{"compound": "Y2Ni3MnGe4", "space_group": "C222", "method": "PBEsol", "remark": "not the ground state", "DOS within ~0.4 eV of E_F [states/eV per atom]": 0.562, "spin polarisation near the Fermi level [%]": -0.74, "highest spin magnetic moment among all atomic sites [Bohr magnetons]": 2.570}
{"compound": "YHf2N3", "space_group": "P-3m1", "method": "MVS", "theoretical bandgap [eV]": 0.00}